{"compound": "reaction [WO2(H2PO4)(OH)(H2O)2] + H3PO4 ⇌ [WO(H2PO4)2(OH)2(H2O)] + H2O in aqueous solution", "system": "ligand, in any protonation state: phosphate", "method": "ωB97M-V/SMD//B3LYP-D4 with no outer waters", "remark": "not checked against measurements, and ωB97M-V/SMD's mean absolute error on binding constants is 8.1 log units", "base-10 logarithm of the equilibrium constant at 25 °C": 2.4, "ΔrG° at 25 °C [kJ mol⁻¹]": -13.5}